Compound  System  Method  Remark  Result
non-crystalline SiO2 with 4.1 surface OH groups per square nanometer  reaction O-[C3H9Si]* + Si2Cl6 → O-Si(SiCl3)Cl2* + [C3H9Si]Cl at a full inhibitor layer of (dimethylamino)trimethylsilane (bound by SiMe3(NMe2) + H* → SiC3H9* + C2H7N; 2.8 per nm²), less one molecule per cell,, 1.45 nm² cell, gas at 10 Pa  transition-state theory on ωB97M-V//r2SCAN+rVV10  not checked against measurements; a higher saddle may lie on the way; one patch of a glass that a learned potential made; the slab has a lower form; with estimated vibrations  log10 of the rate constant from the adsorbed state in s⁻¹ at 400 °C -5.8
clean Ru(0001) surface  reaction SiMe2(tBu)(NMe2) → SiMe2(tBu)* + NMe2* (SiMe2(tBu)(NMe2) = (tert-butyl)(dimethylamino)dimethylsilane), 1.01 nm² cell, gas at 10 Pa  transition-state theory on rev-vdW-DF2//r2SCAN+rVV10  this method missed its lab check on sticking probabilities; a lower path may exist; crowded by its periodic images; with estimated vibrations  log10 of the rate constant from the adsorbed state in s⁻¹ at 250 °C 1.2
non-crystalline HfO2 with 6.7 surface OH groups per square nanometer  reaction O-H* + Hf(NEtMe)4 → O-Hf(NEtMe)3* + HNEtMe (Hf(NEtMe)4 = tetrakis(ethylmethylamido)hafnium) at a full inhibitor layer of butylphosphonic acid (bound by BuPO3H2 + OH* → PC4H10O3* + H2O; 3.3 per nm²), less one molecule per cell,, 1.19 nm² cell, gas at 10 Pa  transition-state theory on optB88-vdW//r2SCAN+rVV10  not checked against measurements; one patch of a glass that a learned potential made; with estimated vibrations  log10 of the rate constant from the adsorbed state in s⁻¹ at 250 °C 3.9
pristine TiN(100)  reaction Zr(NMe2)4 → C8H23N4Zr* + H* (by C-H scission, with the H going to the surface's N; Zr(NMe2)4 = tetrakis(dimethylamido)zirconium), 1.16 nm² cell, gas at 10 Pa  transition-state theory on rev-vdW-DF2//r2SCAN+rVV10  this method missed its lab check on sticking probabilities; with estimated vibrations  log10 of the rate constant from the adsorbed state in s⁻¹ at 250 °C 1.0
H-capped germanium (100)-(2×1) surface, one H on each atom of the dimers  reaction Ge-H* + SiH2Cl2 → Ge-SiH2Cl* + HCl, 1.28 nm² cell, gas at 10 Pa  transition-state theory on HSE06-D3(BJ)//r2SCAN+rVV10  r2SCAN+rVV10 missed its lab check on sticking probabilities; with estimated vibrations  log10 of the rate constant from the adsorbed state in s⁻¹ at 250 °C -3.4
non-crystalline Al2O3 with 7.2 surface OH groups per square nanometer  reaction Ru(tmm)(CO)3 → Ru(tmm)(CO)2* + CO (Ru(tmm)(CO)3 = tricarbonyl(trimethylenemethane)ruthenium) at a full inhibitor layer of acetic acid (bound by AcOH + OH* → C2H3O2* + H2O; 5.4 per nm²), 1.11 nm² cell, gas at 10 Pa  transition-state theory on rev-vdW-DF2//r2SCAN+rVV10  not checked against measurements; a higher saddle may lie on the way; a surface atom is drawn up, over an unknown barrier; an unconfirmed saddle; one patch of a glass that a learned potential made; the reference layer relaxed to a lower form; the slab has a lower form; with estimated vibrations  log10 of the rate constant from the adsorbed state in s⁻¹ at 250 °C -15.9
Cu2O(100) with 5.6 bridging OH per nm² (a model of copper's native oxide)  reaction EtOH → OEt* + H* (by O-H scission; EtOH = ethanol), 1.43 nm² cell, gas at 10 Pa  transition-state theory on rev-vdW-DF2//r2SCAN+rVV10  this method missed its lab check on sticking probabilities; with estimated vibrations  log10 of the rate constant from the adsorbed state in s⁻¹ at 250 °C 5.6
a-Si3N4 surface bearing 4.3 NH2 groups and 4.3 NH groups per nm²  reaction N-H* + MoCl5 → N-MoCl4* + HCl at a full inhibitor layer of 1,2-ethanedithiol (bound by ethanedithiol + NH2* → C2H5S2* + NH3; 3.4 per nm²), less one molecule per cell,, 1.16 nm² cell, gas at 10 Pa  transition-state theory on optB88-vdW//r2SCAN+rVV10  not checked against measurements; an unconfirmed saddle; its edge-sharing tetrahedra may be unusually reactive; one patch of a glass that a learned potential made; the reference layer relaxed to a lower form; the slab has a lower form; with estimated vibrations  log10 of the rate constant from the adsorbed state in s⁻¹ at 400 °C 2.1